With a fit to the RPA's screening (on r2SCAN's bands), we obtain for V2O3(SeO3)2 in P21/c a range-separation parameter of 1.30 Å⁻¹.

Calculations on RhAlO3 in No. 148 with a fit to the RPA's screening (on r2SCAN's bands) yield a range-separation parameter of 1.48 Å⁻¹.

Calculations on Al2S3 in No. 9 with a fit to the RPA's screening (on r2SCAN's bands) yield a range-separation parameter of 1.23 Å⁻¹.

With a fit to the RPA's screening (on r2SCAN's bands), we obtain for BeSiB2As4 in No. 82 a range-separation parameter of 1.30 Å⁻¹.

Calculations on ZrPb2GeO6 in No. 160 with a fit to the RPA's screening (on r2SCAN's bands) yield a range-separation parameter of 1.41 Å⁻¹.

With a fit to the RPA's screening (on r2SCAN's bands), we obtain for HfTiSn2O6 in R3 a range-separation parameter of 1.25 Å⁻¹.

With a fit to the RPA's screening (on r2SCAN's bands), we obtain for AlAgTeSe in No. 24 a range-separation parameter of 1.19 Å⁻¹.

Calculations on CuCaLiSiS4 in No. 14 with a fit to the RPA's screening (on r2SCAN's bands) yield a range-separation parameter of 1.25 Å⁻¹.

Calculations on YHF2 in No. 225 with a fit to the RPA's screening (on r2SCAN's bands) yield a range-separation parameter of 1.42 Å⁻¹.

Calculations on Na2B4O7 in I41cd with a fit to the RPA's screening (on r2SCAN's bands) yield a range-separation parameter of 1.41 Å⁻¹.

With a fit to the RPA's screening (on r2SCAN's bands), we obtain for Al2CuCsTe4 in No. 40 a range-separation parameter of 1.14 Å⁻¹.

Calculations on gamma-NaAsSe2 with a fit to the RPA's screening (on r2SCAN's bands) yield a range-separation parameter of 1.14 Å⁻¹.

Calculations on Ba2CsGeO4F in No. 140 with a fit to the RPA's screening (on r2SCAN's bands) yield a range-separation parameter of 1.36 Å⁻¹.

Calculations on SnTi2Al2GeSiO13 in No. 143 with a fit to the RPA's screening (on r2SCAN's bands) yield a range-separation parameter of 1.39 Å⁻¹.

With a fit to the RPA's screening (on r2SCAN's bands), we obtain for IrRu3Sn6LaTe6 in No. 148 a range-separation parameter of 1.28 Å⁻¹.

With a fit to the RPA's screening (on r2SCAN's bands), we obtain for AlCu2AgGeS5 in No. 9 a range-separation parameter of 1.27 Å⁻¹.

Calculations on BaNaBr3 in No. 62 with a fit to the RPA's screening (on r2SCAN's bands) yield a range-separation parameter of 1.20 Å⁻¹.